RPBE at r²SCAN's lattice gives the oxygen–phosphorus complex (O_N–P_Si) in beta-Si3N4 (defect charge -2, C1 point symmetry) a mean O–Si distance (defect O to 2 Si neighbours) of 1.642 Å. r2SCAN meta-GGA predicts that O on C's site next to interstitial O in 4H-SiC (P63mc) (4H polytype, charge 0, C1 but nearly Cs symmetry) has an average distance between the other oxygen atom of the defect pair and 2 neighboring silicon atoms of 1.616 Å, an average O–Si bond length over 2 bonds to one of the two O atoms in the defect of 1.616 Å and a total magnetic moment (spin contribution) of 0 μB. PBEsol at r²SCAN's lattice gives the oxygen interstitial in diamond cubic Si (defect charge 0, C2 point symmetry) a mean O–Si distance over 2 neighbors of the defect O atom in a 64-site cell with one k-point of 1.635 Å.